Calculated properties

| Compound | Space group | Theory | Volume [Å³/atom] |
|---|---|---|---|
| Al2 Cu1 Rh1 | #123 | HSE03 | 13.2 |